Within r²SCAN, an O atom (bonded to 1 In and 2 Ga; 2.89 Å from the defect) at an O vacancy (charge +2; the missing O was bonded to 1 In, 1 Ga and 1 Zn; nearest metals In at 2.2 Å, Zn at 2.7 Å, Ga at 2.8 Å, Zn at 3.0 Å and Zn at 3.2 Å) in amorphous InGaZnO4 of low density (5.24 g/cm³) (remark: such values missed their lab check; a learned potential made the glass) is found to have an oxygen-17 quadrupolar coupling C_Q of 5.12 MHz and a η (EFG) of 0.70.